HSE06 hybrid DFT predicts that Mn2RaN2 in I4/mmm has a theoretical band-gap energy of 1.60 eV.
r2SCAN meta-GGA predicts that PtAu2ZrO5 in Pm has a theoretical band-gap energy of 0.00 eV.
r2SCAN+rVV10 gives HfIn2GeTe6 in P3 (remark: without spin-orbit coupling) a theoretical band-gap energy of 0.32 eV.
HSE06 hybrid DFT gives Be3CaO4 in Ama2 a theoretical band-gap energy of 5.64 eV.
HSE06 hybrid DFT gives Rb4KBaMg8Ga8(NO)F48·2H2O in P1 a theoretical band-gap energy of 3.03 eV.
r2SCAN meta-GGA gives KBC2O6 in C2 a theoretical band-gap energy of 6.23 eV.
HSE06 hybrid DFT gives B2O3 in Pbcn a theoretical band-gap energy of 10.59 eV. Experiment gives B2O3 (amorphous) an optical gap of 7.2 eV.
r2SCAN meta-GGA predicts that Ca2BaO3 in Pnma has a theoretical band-gap energy of 2.27 eV.
r2SCANh predicts that Sm2CaO4 in Pbam (remark: 4f levels left out) has a theoretical band-gap energy of 3.86 eV.
HSE06 hybrid DFT gives Ni3CoO4 in R-3m a theoretical band-gap energy of 4.07 eV.
HSEsol gives NiYSb in F-43m a theoretical band-gap energy of 0.45 eV.
HSE06 hybrid DFT gives ordered Rb0.5Li0.5NO3 in P-42_1m a theoretical band-gap energy of 5.43 eV.
r2SCAN meta-GGA predicts that Be3Rh4Li18H15 in I4mm has a theoretical band-gap energy of 0.00 eV.
r2SCAN meta-GGA predicts that Li3Pt4H12 in Im-3m has a theoretical band-gap energy of 0.00 eV.
r2SCAN meta-GGA gives Fe6Be27B4 in R-3m a theoretical band-gap energy of 0.00 eV.
r2SCAN+rVV10 predicts that MoGaSbSe5 in P1 has a theoretical band-gap energy of 0.00 eV.